Simulation summary

We ran rev-vdW-DF2 on the reaction Ru(EtCp)(dmpd)* → Ru(CH3C(CH)CHC(CH2)CH3)(EtCp)* + H* on Ru(0001) precovered with 0.6 (EtCp) per nm² (1.59 nm² cell, dmpd: 2,4-dimethylpentadienyl) and found that its length of the breaking C-H bond in the transition state is 1.50 Å, its abs(ν_imag) at the TS, rigid slab is 478 1/cm, its net Bader charge of the adsorbate at the transition state is -0.32 e and its ΔE_ZPE‡ for the forward reaction is -0.25 eV. When cyclo[C(CHCH3)CHCH(O)CHCHCH](ads) + O(ads) → cyclo[C(CHCH2)CHCH(O)CHCHCH](ads) + OH(ads) on Mo(111) is calculated with rev-vdW-DF2, the length of the breaking C-H bond in the transition state is 1.50 Å, the length of the forming H-O bond in the transition state is 1.25 Å, the abs(ν_imag) at the TS, rigid slab is 1410 1/cm, the net Bader charge of the adsorbate at the transition state is -2.54 e and the ΔE_ZPE‡ for the forward reaction is -0.16 eV. When C2H6* dissociation to C2H5* + H* at the (211) surface of rhodium is calculated with rev-vdW-DF2, the length of the breaking C-H bond in the transition state is 1.55 Å, the abs(ν_imag) at the TS, rigid slab is 743 1/cm, the net Bader charge of the adsorbate at the transition state is -0.01 e and the ΔE_ZPE‡ for the forward reaction is -0.15 eV. When the surface reaction CH2C(O)O(ads) + O(ads) → CHC(O)O(ads) + OH(ads) on Ir(211) is calculated with rev-vdW-DF2, the length of the breaking C-H bond in the transition state is 1.47 Å, the length of the forming H-O bond in the transition state is 1.23 Å, the abs(ν_imag) at the TS, rigid slab is 1623 1/cm, the net Bader charge of the adsorbate at the transition state is -1.35 e and the ΔE_ZPE‡ for the forward reaction is -0.17 eV.